Compound & Space group & Case & Theory & Remark & Electron band mass [m_0] \\
\hline
Y3InAlN5 & R3m, #160 & - & DFT-r2SCAN & - & 0.42 \\
Sr2PI & R-3m & - & DFT-r2SCAN & - & 0.45 \\
Pb2HgSe2Cl2 & C2/m, #12 & on the lattice of Pb2HgS2Cl2 & DFT-PBEsol & - & 0.49 \\
Ga3AlPAs3 & P3m1 & - & DFT-r2SCAN & - & 0.16 \\
Pb2Y2ZnW2O12 & R-3, #148 & -0.5% biaxial strain in the (0001) plane & DFT-PBEsol & - & 1.65 \\
BeMg3S2Se2 & R3m, #160 & - & rSCAN & - & 0.27 \\
Mg2HgZnTe4 & P3m1, #156 & - & LDA (VWN) & - & 0.05 \\
Ge2Si3 & Imma & +2% biaxial strain in the (010) plane & DFT-PBEsol & doubtful: the gap is so narrow that the bands may be inverted & 0.27 \\